α-cristobalite SiO2(101) surface with 4.9 single silanol groups per nm², band of the Si-O stretch of OH bonded to Mg and Si (one mode per cell) at the reacting site after the step Mg-O-H* + Hf(NMe2)4 → Mg-O-Hf(NMe2)3* + HNMe2 (earlier: MgCp2 binds at O-H and loses Cp as CpH, then H2O replaces the grafted group's Cp with OH, releasing CpH), simulation cell of 1.6 nm² by PBEsol (remark: not checked against measurements; the product may have lower forms) → IIR per cell (E ⊥ surface) 60 km/mol